Q: What does DFT (r2SCAN) give for Ag2CdSnSe2S2 (No. 5)?
A: The mean electronic permittivity is 8.00, the mean static permittivity is 11.1, the mean polar phonon is 25 meV and the mean phonon is 18 meV.

Task: estimate the r²SCAN+U result for Cr3B7O13Cl (F-43c) (at 300 K).
Answer: frequency below which heat is carried (50%) 152 cm-1 and frequency below which heat is carried (90%) 701 cm-1

Q: What does PBEsol with spin–orbit coupling give for Sc8Te (scandium telluride) (No. 189)?
A: The resistivity at 300 K is 99.0 μΩ cm.

Task: estimate the r²SCAN+rVV10 result for Sc2S3 (P-3m1) (at 300 K).
Answer: cubic forces at classical thermal displacements percent of harmonic 18, four phonon percent of heat carrying phonons scattering 5 and tunnelling percent of conductivity 1

Q: What does HSE06 with spin–orbit coupling give for BaCaSn intermetallic (No. 62)?
A: The undoped Seebeck coefficient with scattering by density of states (300 K) is -904 μV/K, the undoped Seebeck coefficient with scattering by density of states (600 K) is -484 μV/K and the undoped Seebeck coefficient with scattering by density of states (900 K) is -329 μV/K.

Task: estimate the DFT (r2SCAN) result for Gd5As2O10I (No. 12) (600 K).
Answer: lattice thermal conductivity within one 100 nm grain (a) 1.4 W/(m K), lattice thermal conductivity within one 100 nm grain (b) 1.7 W/(m K) and lattice thermal conductivity within one 100 nm grain (c) 0.93 W/(m K)

Q: What does DFT (r2SCAN) give for alpha-BP3N6?
A: The rms displacement along one axis at 0 K (B) is 0.048 Å, the rms displacement along one axis at 0 K (P) is 0.036 Å and the rms displacement along one axis at 0 K (N) is 0.049 Å.

Task: estimate the r²SCAN and r²SCAN+rVV10 result for TiP2Se6 (No. 146).
Answer: refractive indices for light polarised (across c) 3.218 and refractive indices for light polarised (along c) 2.488

Task: estimate the hybrid DFT (HSE06) result for the O(1s) photoemission peak of Sr2Sc2Si2O (No. 139) (remark: The crystal has few states at the Fermi level, so the lifted electron may raise that level in the supercell, and the energy with it. In r2SCAN such crystals' lines lay up to 0.8 eV above those with the electron taken out).
Answer: binding energy from the Fermi level 530.33 eV

Task: estimate the DFT (r2SCAN) result for ErScS3 (erbium scandium sulfide) (No. 62).
Answer: rms displacement at 298 K (S, a) 0.086 Å, rms displacement at 298 K (S, b) 0.107 Å and rms displacement at 298 K (S, c) 0.095 Å

Q: What does DFT (r2SCAN) give for orthorhombic LaInO3 (300 K)?
A: The lattice thermal conductivity (a) is 4.0 W/(m K), the lattice thermal conductivity (b) is 3.9 W/(m K) and the lattice thermal conductivity (c) is 4.0 W/(m K).

Q: What does r²SCAN+rVV10 give for Cs6CaS4 (cesium calcium sulfide) (No. 186) (300 K)?
A: The lattice thermal conductivity is 0.47 W/(m K), the isotopically pure lattice thermal conductivity is 0.47 W/(m K), the lattice thermal conductivity in 100 nm grains is 0.37 W/(m K), the lattice thermal diffusivity is 0.46 mm²/s, the isochoric heat capacity is 1.03 MJ/(m³ K) and the heat capacity weighted anharmonic linewidth percent of frequency is 4.7.

Q: What does r²SCAN with spin–orbit coupling give for LuBiO4 (lutetium bismuth oxide) (No. 13) (remark: The undoped crystal's own electrons and holes change the coefficient by 10 μV/K or more up to 10¹⁹ per cm³ at 900 K, and the second set's often at heavier doping and lower temperature too. Those values, of which some even have their sign reversed, hang on the gap, and on giving electrons and holes the same relaxation time. r2SCAN usually makes a gap too narrow. HSE06 gives these bands a gap of 2.06 eV)?
A: The undoped conductivity over relaxation time (best conducting, 600 K) is 0.0017 ×10¹⁸ per Ω m s, the undoped conductivity over relaxation time (best conducting, 900 K) is 0.063 ×10¹⁸ per Ω m s, the undoped conductivity over relaxation time (second, 600 K) is 0.0010 ×10¹⁸ per Ω m s, the undoped conductivity over relaxation time (second, 900 K) is 0.038 ×10¹⁸ per Ω m s, the undoped conductivity over relaxation time (third, 600 K) is 0.00097 ×10¹⁸ per Ω m s and the undoped conductivity over relaxation time (third, 900 K) is 0.036 ×10¹⁸ per Ω m s.

Task: estimate the DFT (r2SCAN) result for CsBe2(BO3)F2 (R32).
Answer: highest phonon frequency 1405 cm-1, highest longitudinal phonon frequency at gamma 1380 cm-1, mean phonon frequency 516 cm-1, Debye temperature of the mean phonon frequency 989 K, widest phonon gap 235 cm-1 and zero point energy 95.9 meV/atom

Task: estimate the DFT (r2SCAN) result for Mo5B3 (molybdenum boride) (No. 140).
Answer: mean phonon frequency (Mo) 203 cm-1 and mean phonon frequency (B) 507 cm-1

Q: What does DFT (r2SCAN) give for LiBeAs (lithium beryllium arsenide) (No. 129)?
A: The electron Frohlich coupling is 0.626, the electron polaron binding is 29 meV, the electron polaron mass is 0.37 m_e, the hole Frohlich coupling is 0.679, the hole polaron binding is 32 meV and the hole polaron mass is 0.38 m_e.